First-principles data

* Zr2Ta2NbCo (space group C2/m, #12), [001] axis strained uniaxially by -1%: PBEsol+DMFT largest persistent d-electron local moment in the paramagnet 0.161 μB, instantaneous d-shell moment (maximum over sites) 1.750 μB, effective mass enhancement 1.110
* Yb4Sb2O (space group I4/mmm, #139), fixed Yb4As2O cell: PBE0 strong-absorption edge at α = 10 × 10⁴ cm⁻¹ 2.437 eV, R at 589 nm 28.41 %, n at 589 nm 3.278, k at 589 nm 0.117, n at 193 nm 2.063, k at 193 nm 1.687
* Rh4Cu3Ag2 (space group Imm2, #44): WC DOS near E_F (about ±0.2 eV) 1.246 states/eV per atom
* Sc2SbSe (space group R-3m, #166): DFT (r2SCAN) DOS near E_F (about ±0.2 eV) 0.454 states/eV per atom, mean Fermi speed 5.144 10⁵ m/s